DFT results

| crystal | space group | theory | magnetization M [μ_B/atom] |
|---|---|---|---|
| AlCsSi | P4/nmm | r2SCAN+rVV10 | 0.00 |